DFT results

aqueous cleavage of the Sn-O bond of Sn(OH)3-OSn(OH)3 (a cluster model of SnO2) by oxalic acid, alternative path (not the lowest found) with the incoming ligand adding to the metal first, 3 extra explicit waters, 1 M etchant | PBE0-D3(BJ)/SMD//B3LYP-D4 (remark: this method missed its lab check; rough, as a constrained structure stands in for a saddle; the metal has fewer neighbors than in many solids, so may react far more easily than its film; the metal may hold too few waters; ωB97M-V's barriers on metals are below measured ones; forms with a further bridge, which can be much lower, were left out) | activation free energy at 25 °C (largest rise from the reactants or any earlier minimum): 53.4 kJ mol⁻¹
attack of HCl(aq) that breaks the Si–N bond of Si(NH$_2$)$_3$-NHSiH$_3$ (a cluster representing silicon nitride), 3 additional explicit water molecules, 1 M preassociated etchant, associative pathway | r2SCAN-D4/SMD//B3LYP-D4 (remark: this method missed its lab check; probably overstates the barrier, as another protonated group would leave first; ωB97M-V's Si-N barriers are far below those from measured etch rates) | Gibbs free energy barrier at 25 °C (largest rise from the reactants or any preceding minimum, including off-path minima): 140.0 kJ mol⁻¹ | log10 of the Eyring rate constant per bond (s⁻¹) at 25 °C and 1 M preassociated etchant: -11.7
aqueous reaction of water with the Ga$_2$O$_3$ model cluster Ga(OH)$_2$(H$_2$O)-OGa(OH)$_2$(H$_2$O) that breaks the Ga–O bond, pure-water hydrolysis, 3 explicit water molecules added | ωB97M-V/C-PCM//B3LYP-D4 (remark: this method missed its lab check; the metal has fewer neighbors than in many solids, so may react far more easily than its film; the metal may hold too few waters; ωB97M-V's barriers on metals are below measured ones; forms with a further bridge, which can be much lower, were left out) | activation free energy at 25 °C (largest rise from the reactants or any earlier minimum): 26.2 kJ mol⁻¹ | log10 of the per-bond transition state theory rate in s⁻¹ at 25 °C in pure H2O: 8.2
the aqueous cleavage of the Sn-O bond of Sn(CH3)(OH)2-OSn(OH)2CH3 (a cluster model of a tin-oxo resist) by Cl⁻, 3 further explicit waters, etchant at 1 mol/L, a path on which the metal first binds the new group | ωB97M-V/C-PCM//B3LYP-D4 (remark: this method missed its lab check; the metal has fewer neighbors than in many solids, so may react far more easily than its film; the metal may hold too few waters; ωB97M-V's barriers on metals are below measured ones; forms with a further bridge, which can be much lower, were left out) | activation free energy at 25 °C (largest rise from the reactants or any earlier minimum): 35.7 kJ mol⁻¹ | log10(k$_{Eyring}$/s⁻¹) per bond at 25 °C with 1 mol/L etchant: 6.5
HF$_2$⁻-mediated Si–O bond scission in the SiO$_2$ model cluster SiF$_3$-OSiF$_3$ in water, 3 additional explicit water molecules, 1 M etchant, associative mechanism | r2SCAN-D4/SMD//B3LYP-D4 (remark: this method missed its lab check; rough, as its top isn't a saddle; a lower path may exist) | activation free energy at 25 °C (largest rise from the reactants or any earlier minimum): 51.4 kJ mol⁻¹ | log10(k$_{Eyring}$/s⁻¹) per bond at 25 °C with 1 mol/L etchant: 3.8
Si-N bond-breaking reaction in wet etching of silicon nitride by aqueous HF plus H$_3$O⁺ (cluster model SiF$_3$-NHSiH$_3$), 3 additional explicit water molecules, 1 M preassociated etchant, associative pathway | r2SCAN-D4/SMD//B3LYP-D4 (remark: this method missed its lab check; rough, as its top isn't a saddle; ωB97M-V's Si-N barriers are far below those from measured etch rates) | Gibbs free energy barrier at 25 °C (largest rise from the reactants or any preceding minimum, including off-path minima): 54.9 kJ mol⁻¹ | log10 of the Eyring rate constant per bond (s⁻¹) at 25 °C and 1 M preassociated etchant: 3.2
HF-mediated Zr–O bond scission in the ZrO$_2$ model cluster Zr(OH)$_2$F-OZr(OH)$_3$ in water, plus 3 explicit H2O, etchant conc. 1 M, route beginning with attachment of the incoming group to the metal | ωB97M-V/C-PCM//B3LYP-D4 (remark: this method missed its lab check; another path, with a much lower barrier, may be taken instead; the metal has fewer neighbors than in many solids, so may react far more easily than its film; the metal may hold too few waters; ωB97M-V's barriers on metals are below measured ones; forms with a further bridge, which can be much lower, were left out) | activation free energy at 25 °C (largest rise from the reactants or any earlier minimum): 17.9 kJ mol⁻¹ | log10(k$_{Eyring}$/s⁻¹) per bond at 25 °C with 1 mol/L etchant: 9.7
aqueous Si-N scission of Si(OH)$_3$-N(SiH$_3$)$_2$ (SiN cluster model) by 2 HF, 3 additional explicit water molecules, 1 M preassociated etchant, alternative associative pathway, not the lowest path found | ωB97M-V/SMD//B3LYP-D4 (remark: this method missed its lab check; ωB97M-V's Si-N barriers are far below those from measured etch rates) | activation free energy at 25 °C (largest rise from the reactants or any earlier minimum): 68.9 kJ mol⁻¹
the aqueous cleavage of the Ta-N bond of TaO(OH)2-NHTaO(OH)2 (a cluster model of the oxidised surface of a nitride of Ta) by OH⁻, 3 further explicit waters, etchant at 1 mol/L, hydrolysis | r2SCAN-D4/SMD//B3LYP-D4 (remark: this method missed its lab check; the metal has fewer neighbors than in many solids, so may react far more easily than its film; the metal may hold too few waters; ωB97M-V's barriers on metals are below measured ones; forms with a further bridge, which can be much lower, were left out) | activation free energy at 25 °C (largest rise from the reactants or any earlier minimum): 28.4 kJ mol⁻¹ | log10(k$_{Eyring}$/s⁻¹) per bond at 25 °C with 1 mol/L etchant: 7.8
H$_3$PO$_4$-promoted hydrolytic cleavage of the Si(OH)$_2$-NH bond (Si–N) in cyclic Si(OH)$_2$NH(SiH$_2$NH) (a cluster model for silicon nitride) in water, 3 additional explicit water molecules, 1 M etchant, associative mechanism | ωB97M-V/C-PCM//B3LYP-D4 (remark: this method missed its lab check; ωB97M-V's Si-N barriers are far below those from measured etch rates) | activation free energy at 25 °C (largest rise from the reactants or any earlier minimum): 17.6 kJ mol⁻¹ | log10(k$_{Eyring}$/s⁻¹) per bond at 25 °C with 1 mol/L etchant: 9.7
HF-mediated Si–Ge bond scission in the SiGe model cluster Si(SiH$_3$)$_2$(OH)-GeH$_3$ in water, 3 additional explicit water molecules, 1 M etchant, associative mechanism | r2SCAN-D4/SMD//B3LYP-D4 (remark: this method missed its lab check; ωB97M-V's barriers for Ge and SiGe are far above those from measured etch rates) | activation free energy at 25 °C (largest rise from the reactants or any earlier minimum): 74.2 kJ mol⁻¹ | log10(k$_{Eyring}$/s⁻¹) per bond at 25 °C with 1 mol/L etchant: -0.2
aqueous Hf–N bond cleavage by H$_2$O$_2$ (O–O bond intact) in the Hf(OH)$_3$-NH$_2$ cluster model of an oxidized hafnium nitride surface, plus 3 explicit H2O, etchant conc. 1 M, route beginning with attachment of the incoming group to the metal | PBE0-D3(BJ)/SMD//B3LYP-D4 (remark: this method missed its lab check; the metal has fewer neighbors than in many solids, so may react far more easily than its film; the metal may hold too few waters; ωB97M-V's barriers on metals are below measured ones) | activation free energy at 25 °C (largest rise from the reactants or any earlier minimum): 47.6 kJ mol⁻¹ | log10(k$_{Eyring}$/s⁻¹) per bond at 25 °C with 1 mol/L etchant: 4.5
the aqueous cleavage of the Si-F bond of Si(SiH3)3-F (a cluster model of silicon after a halogen's etch) by OH⁻, 3 further explicit waters, etchant at 1 mol/L, associative path | ωB97M-V/SMD//B3LYP-D4 (remark: this method missed its lab check; rough, as its top isn't a saddle) | activation free energy at 25 °C (largest rise from the reactants or any earlier minimum): 19.3 kJ mol⁻¹ | log10(k$_{Eyring}$/s⁻¹) per bond at 25 °C with 1 mol/L etchant: 9.4
the aqueous cleavage of the Si-O bond of Si(CH3)2(OH)-OSi(OH)3 (a cluster model of a low-k organosilicate) by HF with H3O⁺, 3 further explicit waters, etchant at 1 mol/L, its parts already together, direct path with no adduct | PBE0-D3(BJ)/SMD//B3LYP-D4 (remark: this method missed its lab check; a lower path may exist) | activation free energy at 25 °C (largest rise from the reactants or any earlier minimum): 79.9 kJ mol⁻¹ | log10 of the Eyring rate constant per bond (s⁻¹) at 25 °C and 1 M preassociated etchant: -1.2
the aqueous cleavage of the Al-N bond of Al(OH)2(H2O)-NHAl(OH)2(H2O) (a cluster model of AlN) by water, 3 further explicit waters, in pure water, hydrolysis | r2SCAN-D4/SMD//B3LYP-D4 (remark: this method missed its lab check; the metal has fewer neighbors than in many solids, so may react far more easily than its film; the metal may hold too few waters; ωB97M-V's barriers on metals are below measured ones; forms with a further bridge, which can be much lower, were left out) | activation free energy at 25 °C (largest rise from the reactants or any earlier minimum): 57.1 kJ mol⁻¹ | log10 of the per-bond transition state theory rate in s⁻¹ at 25 °C in pure H2O: 2.8
the aqueous oxidation of the Si-Si bond of Si(OSiH3)3-SiH3 (a cluster model of silicon under its native oxide) by HO2⁻, 3 further explicit waters, etchant at 1 mol/L, multistep oxidation | LC-ωPBE-D3(BJ)/SMD//B3LYP-D4 (remark: this method missed its lab check; rough, as its top isn't a saddle) | activation free energy at 25 °C (largest rise from the reactants or any earlier minimum): 54.1 kJ mol⁻¹ | log10(k$_{Eyring}$/s⁻¹) per bond at 25 °C with 1 mol/L etchant: 3.3